In the lab, TiOs (Pm-3m) shows a band gap of 0 eV (B2, a metal, no gap). r2SCAN predicts that B2 TiOs (Pm-3m) has a calculated energy gap including spin-orbit interaction of 0.00 eV.